Computed values

Nb₂ZnCl₆ in C2/m, no. 12, on the lattice of Nb2CdCl6 / r2SCAN+D3(BJ) / avg. NN distance r_NN 2.463 Å / average Zn-site bond length (6 nearest neighbors) 2.477 Å
SrMgAl₃ in I4̄m2, no. 119 / hybrid DFT (HSE06) / wavenumber of the lowest-lying optical phonon at the Brillouin zone centre (negative if imaginary) 119.7 cm⁻¹
Ga5NP4 in Imm2 / PET-MAD-S 1.6 (machine-learned potential) / wavenumber of the lowest-lying optical phonon at the Brillouin zone centre (negative if imaginary) 84.61 cm⁻¹ / directionally averaged lattice thermal conductivity κ_L at 300 K 27.91 W/(m·K) / isotopically pure lattice thermal conductivity κ_pure at 300 K, averaged over x, y and z 28.91 W/(m·K)
Zr₄P₂Se₃S in Pm, no. 6 / r2SCAN+D3(BJ) / shortest P nearest-neighbour distance 2.629 Å / longest center-to-vertex distance in the P coordination polyhedron 2.649 Å
W₂SSe₃ in P3̄m1, no. 164 / hybrid DFT (HSE06) (remark: doubtful: it includes the strain energy of another functional's geometry) / enthalpy of formation -0.35 eV/atom
MnCu₂Al Heusler alloy in Fm3̄m, no. 225 / DFT (r2SCAN) / volumetric mass density 6.727 g/cm3 / avg. NN distance r_NN 2.559 Å / unit-cell parameter a 5.910 Å / average Cu-site bond length (8 nearest neighbors) 2.559 Å [expt.: density 6.6 g/cm³ (β, ordered Heusler, calculated from X-ray structure), a = 5.96 Å (bcc, 298 K)]
IrPtCuGa in F4̄3m, no. 216 / DFT-LDA / mean atomic volume 13.2 A^3/atom
La₂ScInO in P4/mmm, no. 123 / DFT (r2SCAN) / mean atomic volume 23.8 A^3/atom
Rb₂ZnGeSe₄ in I4̄2m, no. 121, -3% biaxial strain in the (100) plane, other dimensions held / DFT (r2SCAN) / E_strained − E_unstrained 12.32 meV/atom / average in-plane normal stress (+ tensile, − compressive) -2.474 GPa
InPOTeSe2 in P1 / r2SCAN+D3(BJ)-ATM (remark: without LO-TO splitting) / top zone-centre optical mode 992 cm⁻¹
K2SCl4Br2 in I4/m / DFT (r2SCAN) / mean atomic volume 27.6 A^3/atom
W2InSi3 in P4mm / DFT (PBEsol) (remark: without LO-TO splitting) / top zone-centre optical mode 425 cm⁻¹
BaCu2Si in R-3m / hybrid DFT (HSE06) / wavenumber of the lowest-lying optical phonon at the Brillouin zone centre (negative if imaginary) 63.76 cm⁻¹
CrPt₅ in P4/mmm, no. 123 / DFT (PBEsol) / mean atomic volume 14.4 A^3/atom
CsRb₃Te₂ in P4̄m2, no. 115 / PET-OMat-S (machine-learned potential) / enthalpy of formation -1.02 eV/atom
Hf2InC MAX phase in P63/mmc / TPSS / DOS within ~0.2 eV of E_F 0.244 states/eV per atom